DFT results

intermetallic In<sub>4</sub>MnPd<sub>5</sub> (space group P4/mmm, no. 123), in the Mg<sub>4</sub>MnPd<sub>5</sub> lattice
functional: r2SCAN
bulk modulus K: 206 GPa

intermetallic Mn<sub>4</sub>Fe<sub>3</sub>Ni (space group I4/mmm, no. 139)
functional: PBEsol
bulk modulus K: 209 GPa

Ni2AgS4 (space group Fd-3m)
functional: SevenNet-0 (machine-learned potential)
bulk modulus K: 95 GPa

intermetallic Mg<sub>6</sub>AgGa<sub>2</sub> (space group P-62m, no. 189), in the Mg<sub>6</sub>CuGa<sub>2</sub> lattice
functional: SevenNet-l3i5 (machine-learned potential)
bulk modulus K: 53 GPa

intermetallic Ti<sub>2</sub>Nb<sub>5</sub> (space group R-3m, no. 166)
functional: MACE-MPA-0 (machine-learned potential)
bulk modulus K: 135 GPa

CsHAs<sub>2</sub>MoO<sub>9</sub> (space group P2<sub>1</sub>/c, no. 14)
functional: HSE06
bulk modulus K: 15 GPa

Mg<sub>5</sub>Zn<sub>2</sub>Se<sub>3</sub>Te<sub>4</sub> (space group R3m, no. 160)
functional: PET-OMAD-S (machine-learned potential)
bulk modulus K: 42 GPa

intermetallic Co<sub>2</sub>PtPdNi<sub>4</sub> (space group Pmm2, no. 25)
functional: MACE-MPA-0 (machine-learned potential)
bulk modulus K: 207 GPa

Zn3CuSe4 (space group P-43m)
functional: SevenNet-0 (machine-learned potential)
bulk modulus K: 59 GPa

calcium cadmium oxide (Ca<sub>3</sub>CdO) (space group Pm-3m, no. 221)
functional: PBEsol
bulk modulus K: 51 GPa

cobalt nickel vanadium antimonide (CoNiV<sub>2</sub>Sb<sub>4</sub>) (space group P-3m1, no. 164)
functional: SevenNet-l3i5 (machine-learned potential)
bulk modulus K: 99 GPa

CaSnS3 (space group Cmcm)
functional: PBEsol
bulk modulus K: 66 GPa

copper cadmium tin telluride (Cu<sub>2</sub>CdSnTe<sub>4</sub>) (space group Aem2, no. 39)
functional: r2SCAN
bulk modulus K: 46 GPa

gold manganese sulfide (AuMnS<sub>2</sub>) (space group P2/c, no. 13)
functional: PET-OMat-S (machine-learned potential)
bulk modulus K: 78 GPa

rock salt CdSe
functional: rev-vdW-DF2
bulk modulus K: 66 GPa
expt.: bulk modulus 74 GPa (6-coordinate, high-pressure phase)

intermetallic Ir<sub>2</sub>Rh<sub>3</sub>Ag (space group P3m1, no. 156)
functional: PET-OMat-S (machine-learned potential)
bulk modulus K: 221 GPa